* CoNiAl2 in P4/mmm, (110) surface, 10.2 Å film: LDA magnetic moment 0.00 μ_B/atom
* orthorhombic Ti$_2$SiGe (0 1 0) in Cmmm, 8.6 Å film: MACE-MPA-0 (machine-learned potential) surface energy per unit area 1.04 J m⁻²
* orthorhombic CoPtAuCu (1 1 0) in Pmm2, 6.7 Å film: PBE largest atomic spin magnetic moment 2.027 μB
* monoclinic BaAg$_2$HfO$_4$ in C2/m: MACE-MPA-0 (machine-learned potential) ΔE$_f$ -2.14 eV atom⁻¹
* Cu3Al4 in C2/m: PET-MAD-S 1.6 (machine-learned potential) wavenumber of the lowest-lying optical phonon at the Brillouin zone centre (negative if imaginary) 90.05 1/cm
* beta-Si3N4 in P63/m, (0001) surface, 7.3 Å film: HSE06 electron affinity 3.43 eV [experiment: Si3N4 (amorphous): electron affinity = 2 eV]
* trigonal K$_2$PdC$_2$ in P$\bar{3}$m1, neutral interstitial C, 30-atom cell: r2SCAN largest host-atom relaxation distance 1.572 Å
* monoclinic Au$_3$AlGa$_2$Te$_6$ in Cm: PET-MAD-S 1.6 (machine-learned potential) G$_H$ 14.66 GPa, Young's modulus E in the Hill approximation 40.02 GPa, frequency of the highest optical mode at Γ in the computed cell 320.1 1/cm, mixing energy relative to AuGaTe$_2$ and AuAlTe$_2$ in the R3m structure -1.408 meV atom⁻¹, ν (Hill average) 0.365, v$_L$ (polycrystal) 3.169 km s⁻¹